## CaAgGaF$_6$ (space group P$\bar{3}$1c)
r2SCAN shifted to the HSE06 gap results
optical absorption edge at 1 μm⁻¹ (direct transitions only): 5.31 eV
computed E$_{onset}$ − E$_g$: 0.69 eV
optical absorption edge at 10 μm⁻¹ (direct transitions only): 7.88 eV
direct optical absorption coefficient α at λ = 589 nm: 0.00 per μm
theoretical maximum power conversion efficiency of a 0.5 μm thick solar cell from direct absorption: 0.0 %

## rubidium polyphosphate (RbPO$_3$) (space group Cmcm)
r2SCAN shifted to the HSE06 gap results
optical absorption edge at 1 μm⁻¹ (direct transitions only): 7.10 eV
computed E$_{onset}$ − E$_g$: 0.74 eV
optical absorption edge at 10 μm⁻¹ (direct transitions only): 8.74 eV
direct optical absorption coefficient α at λ = 589 nm: 0.00 per μm
theoretical maximum power conversion efficiency of a 0.5 μm thick solar cell from direct absorption: 0.0 %

## RbAg2ZnF5 (space group Immm)
r2SCAN shifted to the HSE06 gap results
optical absorption edge at 1 μm⁻¹ (direct transitions only): 4.39 eV
computed E$_{onset}$ − E$_g$: 0.92 eV
optical absorption edge at 10 μm⁻¹ (direct transitions only): 6.45 eV
direct optical absorption coefficient α at λ = 589 nm: 0.00 per μm
theoretical maximum power conversion efficiency of a 0.5 μm thick solar cell from direct absorption: 0.0 %

## C8H15NO2 (space group P-1)
r2SCAN+rVV10 shifted to the HSE06 gap results
optical absorption edge at 1 μm⁻¹ (direct transitions only): 6.90 eV
computed E$_{onset}$ − E$_g$: 0.15 eV
optical absorption edge at 10 μm⁻¹ (direct transitions only): 7.67 eV
direct optical absorption coefficient α at λ = 589 nm: 0.00 per μm
theoretical maximum power conversion efficiency of a 0.5 μm thick solar cell from direct absorption: 0.0 %

## K$_2$NaH$_3$ (space group P$\bar{3}$m1)
r2SCAN shifted to the HSE06 gap results
optical absorption edge at 1 μm⁻¹ (direct transitions only): 4.59 eV
computed E$_{onset}$ − E$_g$: 0.12 eV
optical absorption edge at 10 μm⁻¹ (direct transitions only): 4.69 eV
direct optical absorption coefficient α at λ = 589 nm: 0.00 per μm
theoretical maximum power conversion efficiency of a 0.5 μm thick solar cell from direct absorption: 0.0 %

## Y$_2$ZnPdO$_6$ (space group P2$_1$/c)
r2SCAN shifted to the HSE06 gap results
optical absorption edge at 1 μm⁻¹ (direct transitions only): 3.40 eV
computed E$_{onset}$ − E$_g$: 0.30 eV
optical absorption edge at 10 μm⁻¹ (direct transitions only): 3.63 eV
direct optical absorption coefficient α at λ = 589 nm: 0.00 per μm
theoretical maximum power conversion efficiency of a 0.5 μm thick solar cell from direct absorption: 1.9 %

## Li2CoSn3O8 (space group R-3m)
r2SCAN+U shifted to the HSE06 gap results
optical absorption edge at 1 μm⁻¹ (direct transitions only): 4.26 eV
computed E$_{onset}$ − E$_g$: 1.23 eV
optical absorption edge at 10 μm⁻¹ (direct transitions only): 5.03 eV
direct optical absorption coefficient α at λ = 589 nm: 0.00 per μm
theoretical maximum power conversion efficiency of a 0.5 μm thick solar cell from direct absorption: 0.5 %

## Na2Li3TlBr6 (space group C2/m)
r2SCAN+rVV10 shifted to the HSE06 gap results
optical absorption edge at 1 μm⁻¹ (direct transitions only): 4.44 eV
computed E$_{onset}$ − E$_g$: 0.81 eV
optical absorption edge at 10 μm⁻¹ (direct transitions only): 4.86 eV
direct optical absorption coefficient α at λ = 589 nm: 0.00 per μm
theoretical maximum power conversion efficiency of a 0.5 μm thick solar cell from direct absorption: 0.0 %

## RhTaO4 (space group I41md)
r2SCAN shifted to the HSE06 gap results
optical absorption edge at 1 μm⁻¹ (direct transitions only): 2.91 eV
computed E$_{onset}$ − E$_g$: 0.17 eV
optical absorption edge at 10 μm⁻¹ (direct transitions only): 3.29 eV
direct optical absorption coefficient α at λ = 589 nm: 0.00 per μm
theoretical maximum power conversion efficiency of a 0.5 μm thick solar cell from direct absorption: 5.5 %

## C2H10N2O8P2Zn2 (space group C2/c)
r2SCAN+rVV10 shifted to the HSE06 gap results
optical absorption edge at 1 μm⁻¹ (direct transitions only): 6.92 eV
computed E$_{onset}$ − E$_g$: 0.60 eV
optical absorption edge at 10 μm⁻¹ (direct transitions only): 7.73 eV
direct optical absorption coefficient α at λ = 589 nm: 0.00 per μm
theoretical maximum power conversion efficiency of a 0.5 μm thick solar cell from direct absorption: 0.0 %

## CaMgVF$_6$ (space group P$\bar{3}$1c)
r2SCAN+U shifted to the HSE06 gap results
optical absorption edge at 1 μm⁻¹ (direct transitions only): 5.11 eV
computed E$_{onset}$ − E$_g$: 1.24 eV
optical absorption edge at 10 μm⁻¹ (direct transitions only): 9.56 eV
direct optical absorption coefficient α at λ = 589 nm: 0.00 per μm
theoretical maximum power conversion efficiency of a 0.5 μm thick solar cell from direct absorption: 0.0 %

## C$_6$H$_{18}$ClN$_3$O$_7$S (space group P31c)
r2SCAN+rVV10 shifted to the HSE06 gap results
optical absorption edge at 1 μm⁻¹ (direct transitions only): 6.90 eV
computed E$_{onset}$ − E$_g$: 0.18 eV
optical absorption edge at 10 μm⁻¹ (direct transitions only): 8.37 eV
direct optical absorption coefficient α at λ = 589 nm: 0.00 per μm
theoretical maximum power conversion efficiency of a 0.5 μm thick solar cell from direct absorption: 0.0 %

## Rb$_2$SbBr$_5$ (space group I4mm)
r2SCAN+rVV10 shifted to the HSE06 gap results
optical absorption edge at 1 μm⁻¹ (direct transitions only): 3.69 eV
computed E$_{onset}$ − E$_g$: 0.28 eV
optical absorption edge at 10 μm⁻¹ (direct transitions only): 3.76 eV
direct optical absorption coefficient α at λ = 589 nm: 0.00 per μm
theoretical maximum power conversion efficiency of a 0.5 μm thick solar cell from direct absorption: 0.5 %

## dicesium plutonyl tetrachloride (Cs$_2$PuO$_2$Cl$_4$) (space group C2/m)
r2SCAN+rVV10 shifted to the HSE06 gap results
optical absorption edge at 1 μm⁻¹ (direct transitions only): 2.92 eV
computed E$_{onset}$ − E$_g$: 0.20 eV
optical absorption edge at 10 μm⁻¹ (direct transitions only): 3.78 eV
direct optical absorption coefficient α at λ = 589 nm: 0.00 per μm
theoretical maximum power conversion efficiency of a 0.5 μm thick solar cell from direct absorption: 3.7 %

## CsK$_3$As$_2$O$_5$ (space group Cm)
r2SCAN shifted to the HSE06 gap results
optical absorption edge at 1 μm⁻¹ (direct transitions only): 4.40 eV
computed E$_{onset}$ − E$_g$: 0.07 eV
optical absorption edge at 10 μm⁻¹ (direct transitions only): 4.68 eV
direct optical absorption coefficient α at λ = 589 nm: 0.00 per μm
theoretical maximum power conversion efficiency of a 0.5 μm thick solar cell from direct absorption: 0.0 %

## NaSr$_2$SbBr$_8$ (space group P2/m)
r2SCAN+rVV10 shifted to the HSE06 gap results
optical absorption edge at 1 μm⁻¹ (direct transitions only): 3.33 eV
computed E$_{onset}$ − E$_g$: 0.01 eV
optical absorption edge at 10 μm⁻¹ (direct transitions only): 3.64 eV
direct optical absorption coefficient α at λ = 589 nm: 0.00 per μm
theoretical maximum power conversion efficiency of a 0.5 μm thick solar cell from direct absorption: 2.1 %